First-principles data

Ti3VB4 (space group Cm), -0.75% uniaxial strain along [100]; PBEsol; volume 9.9 Å³/atom
Hf3AlN (space group Cmcm); LDA; density of states within about 0.2 eV of the Fermi level 0.498 states/eV per atom
Mn$_2$HfSr$_3$O$_9$ (space group P$\bar{3}$m1); r2SCAN; formation energy -3.01 eV/atom
Ni7GeSi6 (space group P4/mmm); r2SCAN (remark: doubtful: it includes the strain energy of another functional's geometry); formation energy -0.22 eV/atom
Mg4CuGa (space group I422), +2.4% biaxial strain in the (110) plane, other dimensions held; PBEsol; density of states within about 0.2 eV of the Fermi level 0.367 states/eV per atom; mean in-plane stress, positive in tension 2.754 GPa
AlGaNAs (space group P3m1); r2SCAN; density of states within about 0.2 eV of the Fermi level 0.108 states/eV per atom
VTe (space group Cmcm), -1.2% uniaxial strain along [100]; LDA; largest spin moment on one atom 2.392 μB
InGaS3 (space group P61), +2% biaxial strain in the (0001) plane; r2SCAN (remark: doubtful: two programs disagree under PBEsol); hole mass (harmonic mean over directions) 1.869 m_e
CuRhFe (space group P4/nmm), on the lattice of FeRhPd; LDA; net magnetic moment 0.88 μB/atom
TiCa$_2$Se$_4$ (space group Cmmm); SevenNet-l3i5 (machine-learned potential); formation energy -1.57 eV/atom
AlMo$_4$W$_2$Ti (space group R$\bar{3}$m), R-3m order with 50% unlike pairs; EAM (force field); shear modulus (Hill average) 94.53 GPa; Young's modulus (Hill average) 245.7 GPa; elastic constant C11 341.3 GPa; elastic constant C12 145.4 GPa; elastic constant C13 134.3 GPa; elastic constant C33 327.4 GPa
Sc$_3$AsSeS (space group Imm2); PBEsol; bulk modulus 96 GPa